When Al₂In₂GaP₃As₂ (Pm, #6) is calculated with DFT (PBE), the harmonic mean of the directional hole effective masses is 0.228 m0.
We ran DFT (PBE) on Sb_Si (next to 6 Ni and 3 V) in VNiSi (P-62m, #189) (dopant: Sb, 16.7%) (remark: not the ground state) and found that its lattice parameter a is 6.001 angstrom, its unit cell dimension c is 3.722 angstrom, its average nearest-neighbor distance at the 9-coordinate dopant site is 2.564 angstrom and its lattice volume change on a per-atom basis is 4.820 %.
We ran DFT (PBE) on BaPb₂Ti₃O₉ (P3m1, #156) and found that its density is 7.113 g/cm³, its average nearest-neighbor distance ⟨dNN⟩ is 2.015 angstrom, its lattice parameter a is 5.668 angstrom, its unit cell dimension c is 7.044 angstrom, its average bond length from Ba to its 12 closest atoms is 2.858 angstrom and its average bond length from Pb to its 12 closest atoms is 2.863 angstrom.
We ran DFT-LDA on Va_C (q = 0) (site 3 of 4) in Ti₃Ta₃C₄N₂ (P4mm, #99) (cell size N_atoms = 48) and found that its density of states within about 0.4 eV of the Fermi energy is 0.374 states/eV per atom.
When P_C (site 5 of 7) in Sn₂Si₆C₇Ge (P3m1, #156) (dopant: P, 4.76%) is calculated with DFT (PBEsol), the density of states within about 0.4 eV of the Fermi energy is 0.144 states/eV per atom.
We ran DFT (PBEsol) on a slab model of the (001) surface of Ag (approximately 10 Å thick, with Ti on the outermost Ag sites) and found that its density of states within about 0.2 eV of the Fermi energy is 1.282 states/eV per atom, its electron spin polarization in an energy window around EF is 2.35 % and its largest local magnetic moment (spin contribution) is 0.774 μ_B.
We ran r2SCAN meta-GGA on the (010) facet of Ti₂HfCN₂ (Immm, #71) (6.6-Å-thick slab) and found that its E_surf is 1.54 J/m^2.
We ran PBE+D3(BJ) on Cu_Sn (q = 0) (site 4 of 6) in AuCuSn₂ (P3m1, #156) (36 atoms per supercell, pure elements as reference) (remark: doubtful: it includes the strain energy of another functional's geometry) and found that its defect formation enthalpy ΔHf is 1.42 eV.
We ran DFT (PBE) on the (0001) facet of Rh₃Si₂ (P-3m1, #164) (15.1-Å-thick slab) and found that its density of states within about 0.2 eV of the Fermi energy is 0.450 states/eV per atom.
When ZrSiC2 (P3m1) is calculated with BLYP, the calculated width of the largest electronic gap close to EF is 0.972 eV and the calculated energy separation between the highest filled and lowest empty states is 0.972 eV.
We ran DFT-LDA on Nb_Mo in MoSiC₂ (P3m1, #156) (dopant: Nb, 25%) and found that its density of states within about 0.4 eV of the Fermi energy is 0.312 states/eV per atom.
When a slab model of the (010) surface of HfO₂ (approximately 8 Å thick, with Zr on the outermost Hf sites) is calculated with DFT (PBEsol), the ionization energy is 3.57 eV.